First-principles data

CdClI (No. 11), +1.2% uniaxial deformation along [001] by GLLB-SC -> conduction-band effective mass 0.38 m0
AuInGeSe4 (No. 82), same cell size and shape as AgInGeSe4 by r2SCAN meta-GGA -> conduction-band effective mass 0.11 m0
Tl2MgFCl3 (Immm) by r2SCAN+rVV10 -> conduction-band effective mass 0.39 m0
PbHgS2 (No. 11) by rev-vdW-DF2 -> conduction-band effective mass 0.15 m0
C4H10 (P21/c), -3.6% biaxial strain in the (001) plane, other dimensions held by rVV10 (remark: doubtful: two programs disagree under rVV10) -> conduction-band effective mass 1.97 m0
KPb2F5 (I4/mmm) by r2SCAN+rVV10 -> conduction-band effective mass 0.51 m0
Al4PBiSb2 (No. 121) by SCAN -> conduction-band effective mass 0.28 m0
C18H12N2Te2 (No. 5) by HSE06+D3(BJ) -> conduction-band effective mass 1.06 m0
ordered HfPtS1.5Se2.5 (No. 6) by r2SCAN+rVV10 -> conduction-band effective mass 0.46 m0
C6H9N3S2 (No. 4), under biaxial strain of +2.4% in the (001) plane by r2SCAN+D3(BJ)-ATM -> conduction-band effective mass 2.94 m0
wurtzite CdSe (P63mc), +2.25% shear strain between [11-20] and [0001] by r2SCAN meta-GGA -> conduction-band effective mass 0.10 m0; vs expt.: unstrained CdSe (P63mc): electron mass = 0.13 m_e (at Γ)
In3Y4BN8 (No. 156), at p = 2.5 GPa by HLE17 -> conduction-band effective mass 0.12 m0
Rb4IrO4 (C2/m) by mBEEF (remark: doubtful) -> conduction-band effective mass 4.17 m0
LaCN2Cl (No. 11), under biaxial strain of -1.2% in the (001) plane by vdW-DF -> conduction-band effective mass 2.65 m0
Cd2Mg4S5Se (No. 156) by r2SCAN meta-GGA -> conduction-band effective mass 0.27 m0
C2Cl3N (No. 14), at p = 1.5 GPa by rVV10 -> conduction-band effective mass 1.18 m0